Simulation summary

Compound & Method & Remark & Result \\
\hline
glassy (Al$_{2}$O$_{3}$)$_{0.61}$(La$_{2}$O$_{3}$)$_{0.27}$(Nb$_{2}$O$_{5}$)$_{0.12}$ & r2SCAN+rVV10 & a learned potential made the glass & average BEC of Al 2.81 e; average BEC of La 4.05 e; average BEC of Nb 5.23 e; average BEC of O -2.12 e \\
glassy (Ta$_{2}$O$_{5}$)$_{0.55}$(HfO$_{2}$)$_{0.45}$ & r2SCAN+rVV10 & a learned potential made the glass & average BEC of Hf 5.28 e; average BEC of O -2.49 e; average BEC of Ta 6.11 e \\
glassy Ag$_{7}$Ge$_{7}$Sb$_{25}$Se$_{61}$ & r2SCAN+rVV10 & a learned potential made the glass & average BEC of Ag 1.01 e; average BEC of Ge 2.59 e; average BEC of Sb 3.22 e; average BEC of Se -1.74 e \\
amorphous B64H29N7 at 2.025 g/cm³ & r2SCAN+rVV10 & a learned potential made the glass & average BEC of B 0.18 e; average BEC of H -0.04 e; average BEC of N -1.68 e \\
amorphous B54Si46 oxide & r2SCAN+rVV10 & a learned potential made the glass & average BEC of B 2.19 e; average BEC of O -1.54 e; average BEC of Si 3.23 e \\
glassy In$_{5}$Ge$_{36}$Se$_{59}$ & r2SCAN+rVV10 & a learned potential made the glass & average BEC of Ge 2.26 e; average BEC of In 3.01 e; average BEC of Se -1.64 e \\
amorphous Ga40Sn40In20 oxide & r2SCAN+rVV10 & a learned potential made the glass & average BEC of Ga 3.05 e; average BEC of In 3.34 e; average BEC of O -2.07 e; average BEC of Sn 4.08 e \\
amorphous Hf63Zr27Y10 oxide & r2SCAN+rVV10 & a learned potential made the glass & average BEC of Hf 5.05 e; average BEC of O -2.54 e; average BEC of Y 3.97 e; average BEC of Zr 5.12 e \\
glassy (La$_{2}$O$_{3}$)$_{0.6}$(HfO$_{2}$)$_{0.4}$ & r2SCAN+rVV10 & a learned potential made the glass & average BEC of Hf 4.75 e; average BEC of La 4.12 e; average BEC of O -2.63 e \\
amorphous La61Al39 oxynitride with 5% N & r2SCAN+rVV10 & a learned potential made the glass & average BEC of Al 2.60 e; average BEC of La 4.02 e; average BEC of N -2.60 e; average BEC of O -2.35 e \\
glassy B$_{62}$C$_{9}$N$_{29}$ (mass density 3.236 g cm⁻³) & r2SCAN+rVV10 & a learned potential made the glass; the glass is under strong stress & average BEC of B 1.33 e; average BEC of C -1.81 e; average BEC of N -2.24 e \\
glassy Ge$_{31}$Te$_{17}$Se$_{52}$ & r2SCAN+rVV10 & a learned potential made the glass & average BEC of Ge 2.34 e; average BEC of Se -1.32 e; average BEC of Te -0.19 e \\
amorphous Nb35Ta24Ti16Te25 oxide & r2SCAN+rVV10 & a learned potential made the glass & average BEC of Nb 6.26 e; average BEC of O -2.46 e; average BEC of Ta 6.49 e; average BEC of Te 4.29 e; average BEC of Ti 5.03 e \\
amorphous Hf73Lu16Al11 oxide & r2SCAN+rVV10 & a learned potential made the glass & average BEC of Al 3.03 e; average BEC of Hf 4.89 e; average BEC of Lu 3.81 e; average BEC of O -2.41 e \\
amorphous Al70Si30 oxide & r2SCAN+rVV10 & a learned potential made the glass & average BEC of Al 2.80 e; average BEC of O -1.76 e; average BEC of Si 3.16 e \\
glassy (HfO$_{2}$)$_{0.7}$(BaO)$_{0.3}$ & r2SCAN+rVV10 & a learned potential made the glass & average BEC of Ba 2.81 e; average BEC of Hf 4.62 e; average BEC of O -2.39 e \\